Computed values

According to r2SCAN+rVV10, the etch step (*O)3Si(CH3) + HF(g) + HF(g) → (*O)3SiF + CH4(g) + HF(g) (HF replacing CH3, with a second HF as the proton's relay) on a-SiO₂ (4.1 Si-CH₃/nm²) (at the Si atom initially coordinated to three O at 1.61, 1.64 and 1.66 Å and one C at 1.84 Å, breaking the 1.84 Å bond, 1.45 nm² supercell) (remark: may include the release of crowding strain; one patch of a glass that a learned potential made; one site of one small amorphous model) has a new Si-F bond length in the product of 1.58 angstrom.
According to r²SCAN, N on O's site in amorphous Ga-Zn oxide (Ga:Zn = 5:1) (charge 0, with N bonded to Ga at 1.90 Å, Ga at 1.92 Å, Zn at 2.02 Å) (remark: a learned potential made the glass) has a Bader charge q_Bader of that N of -1.16 e.
According to LDA, Hf₀.₅Zr₀.₅O₂:Al (Pca2₁, 6.25% cation-site substitution, 1.56% of O sites vacant for charge balance) (+2% biaxially strained (001) film, disorder represented by a single Hf₁₅Zr₁₅Al₂O₆₃ SQS, concerted polarization flip via Pbcm as the oxygens pass between cations from one side of their plane to the other) (remark: not checked against measurements) has a polarisation switching barrier of 149.5 meV per formula unit, an E_reversed − E_initial (dopants fixed in place) of 9.6 meV per formula unit and a spontaneous polarization Ps (half the switched charge along c) of 72.8 μC/cm2.
According to r²SCAN, interstitial O (Oᵢ) in InGaZnO₄ (space group P2/m) (cation-ordered structure, lowest-energy configuration for each charge state) (remark: the supercell may bias an open shell's anisotropy; not checked against measurements) has a lowest principal value of the elastic dipole tensor for q = +1, EF = E_VBM (positive = expansive) of 6.6 eV, a middle principal elastic dipole moment at charge +1, Fermi level at VBM (sign convention: positive expands the crystal) of 10.0 eV and a P_max(q = +1, EF = E_VBM), largest eigenvalue of the elastic dipole tensor (positive = expansion) of 22.7 eV.
At the r2SCAN+rVV10//rev-vdW-DF2 level, an adlayer of OH on Mo/Si-terminated tetragonal MoSi2(110) (1.25 nm² cell) (remark: not checked against measurements) shows a mean energy of formation per adsorbate from H₂O(g) and H₂(g) at 0.8 per nm² of -0.91 eV, a mean energy of formation per adsorbate from H₂O(g) and H₂(g) at 2.4 per nm² of -0.80 eV and a mean energy of formation per adsorbate from H₂O(g) and H₂(g) at 5.6 per nm² of -0.81 eV.
At the r2SCAN+rVV10 level, c-CeO₂(110) (fluorite, Fm-3m, free-standing slab, 8 cation layers) (after adsorption of 2 H₂O per 42 Å² on each of the two surfaces) (remark: the same calculation in HSE06 missed its lab check; sensitive to the arrangement of H; the k-mesh can miss a band edge) shows a depth of the bulk valence band maximum below the average of the two surface vacuum levels of 5.77 eV.
According to ωB97X-D3(BJ), gaseous CH2F⁺ (singlet, cation of: fluoromethyl radical) has a zero-point energy of 0.737 eV.
According to optB88-vdW//r2SCAN+rVV10, the reaction [C2H3O2]* + WF6 → F* + [C2H3O2]WF5* at a full inhibitor layer of acetic acid (bound by AcOH → C2H3O2* + ½ H2; 5.6 per nm²) on pristine TiN(100) (1.78 nm² supercell) (remark: not checked against measurements; an unconfirmed saddle) has a saddle-point energy relative to the isolated reactants of -0.22 eV.
According to ωB97M-V/SMD//B3LYP-D4, the second transition state in the aqueous oxidation of the Ge-Si bond of GeH(OH)2-SiH3 (a cluster model of SiGe) by H2O2 (3 further explicit waters, etchant at 1 mol/L, multistep oxidation; at this point: Ge-Si breaks and H transfer) has a Wiberg bond order between the central Ge and the leaving Si of 0.67, a central Ge atomic charge (IAO) of 0.82 e and an IAO charge on the leaving Si of 0.71 e.
According to r2SCAN+rVV10, Al₀.₇₅Sc₀.₂₅N:As (wurtzite, 8.33% of anion sites substituted) (zero pressure, one Al₃₆Sc₁₂N₄₄As₄ SQS, single-domain state) has a clamped-ion contribution to the piezoelectric constant e33 of -0.45 C m⁻², an internal-relaxation part of the piezoelectric stress coefficient e33 of 2.66 C m⁻² and a clamped-ion elastic stiffness C33 of 375 GPa.
At the HSE06 ΔSCF on r2SCAN+rVV10 geometries level, an O atom (in ClMoO2; bonded to Mo) of reacted MoO2Cl2 (split into ClMoO2 (on Al and N) and Cl (on Al)) on pristine AlN(10-10) (1.08 nm⁻² coverage) (remark: not checked against measurements; other products may be lower) shows a ΔBE(O 1s) vs. O bonded to Mo in MoO₂Cl₂(g) of -3.18 eV.
According to transition-state theory on r2SCAN+rVV10, the reaction GaCl3(g) + H* → GaCl2* + HCl(g) (exchange with a surface group; the two bonds swap partners) at a surface Si atom on Si(110):H (1.25 nm² surface cell) (remark: not checked against measurements; a higher saddle may lie on the way; other bonds change too) has a base-10 logarithm of the rate constant (s⁻¹) at 800 °C, with the adsorbed state as the initial state of 6.6 and a base-10 logarithm of the rate constant (s⁻¹) at 1000 °C, with the adsorbed state as the initial state of 7.6.
At the transition-state theory on r2SCAN+rVV10 level, a single Cu adatom on Cu(110) under 1.5% of biaxial tension (remark: not checked against measurements) shows a hopping rate per path in the second easiest direction at 25 °C of 1.2e-10 s⁻¹, a hopping rate per path in the second easiest direction at 100 °C of 4e-06 s⁻¹, a hopping rate per path in the second easiest direction at 250 °C of 0.55 s⁻¹ and a hopping rate per path in the second easiest direction at 400 °C of 390 s⁻¹.
According to r2SCAN-D4/SMD//B3LYP-D4, the Si–N bond-breaking step in wet etching of silicon nitride by aqueous HF in the presence of H₃O⁺ (Si(NH₂)-NH at one corner of a Si₄(NH)₆ cage cluster, H at the others) (3 additional explicit water molecules, 1 M preassociated etchant, direct pathway without adduct formation) (remark: this method missed its lab check; the change with temperature is unreliable; ωB97M-V's Si-N barriers are far below those from measured etch rates) has a log10 of the Eyring rate constant per bond (s⁻¹) at 80 °C and 1 M preassociated etchant of 11.1.
According to transition-state theory on RPBE//r2SCAN+rVV10, the reaction SiH3CH3(g) → SiH3* + CH3* (dissociative adsorption) at the two atoms of one dimer (bare Ge and bare Ge) on otherwise H-terminated Si(001)-(2×1) (2.36 nm² surface cell) (remark: r2SCAN+rVV10 missed its lab check on barriers) has a log10 of the number of barrier crossings per second per free site from the gas at 1 Torr, 400 °C of -11.5, a log10 of the number of barrier crossings per second per free site from the gas at 1 Torr, 600 °C of -8.3, a log10 of the number of barrier crossings per second per free site from the gas at 1 Torr, 800 °C of -6.3 and a log10 of the number of barrier crossings per second per free site from the gas at 1 Torr, 1000 °C of -4.9.
According to r2SCAN + Boltzmann transport with a constant mean free path, Mg₂Hg (space group Pnma) (relaxed using the r2SCAN functional, b the shortest axis and c the longest) (remark: this method missed its lab check; the mean Hall coefficient's sign depends on the scattering that is assumed; the bands' parts of the mean Hall coefficient nearly cancel, so unequal scattering could change even its sign) has an ordinary low-field Hall coefficient RH for B ∥ a at 295 K (negative for electrons) of 0.682 ×10⁻¹⁰ m³/C, a low-field Hall coefficient R0 for H ∥ b at T = 295 K of -2.32 ×10⁻¹⁰ m³/C, a RH (ordinary, B → 0, B ∥ c, T = 295 K, negative if electron-like) of 0.349 ×10⁻¹⁰ m³/C and an ordinary ⟨RH⟩ (295 K, B → 0, orientation average) of -0.431 ×10⁻¹⁰ m³/C.